Calculated properties

| formula | symmetry | case | theory | remark | density of states within about 0.4 eV of the Fermi level [states/eV per atom] |
|---|---|---|---|---|---|
| NiCo₃Si₈ | Cmmm, orthorhombic | neutral Ni-on-Co antisite (site 1 of 2), 24-atom supercell | LDA | - | 0.216 |
| zirconium carbosulfide MAX phase | - | neutral C-site vacancy, 32-atom supercell | optB88-vdW | doubtful | 0.360 |